First-principles data

CoP (Pnma); HSE; theoretical band-gap energy 0.00 eV
ZrHf2LuN5 (Cmc21, #36); DD-r2SCANH with spin-orbit coupling; theoretical band-gap energy 1.21 eV
TcIn22SiAs8Te24 (Cm, #8); r2SCAN+rVV10; theoretical band-gap energy 0.14 eV
Ti2NbOs2Au2 (I4/mmm); r²SCAN; theoretical band-gap energy 0.00 eV
TaNi2Na3O6 (C2/m, #12); r2SCAN+U+rVV10; theoretical band-gap energy 3.68 eV
Ca2Lu3GaSi2O12 (I41/acd); HSE; theoretical band-gap energy 5.46 eV
MgBa2O3 (Immm, #71); HSE; theoretical band-gap energy 2.82 eV
Bi32Cu22PdMnLa24 (I-4, #82); HSE; theoretical band-gap energy 0.42 eV
W2Li6Te3Se4 (C2, #5); HSE; theoretical band-gap energy 1.08 eV
Ca2Cs7H11 (I4/mmm, #139); G0W0 with spin-orbit coupling; theoretical band-gap energy 4.86 eV
AlGaK2O4 (C2, #5); HSE; theoretical band-gap energy 4.95 eV
Zr2Sc14Mg7Te28Se4 (Cmm2, #35); HSE; theoretical band-gap energy 0.77 eV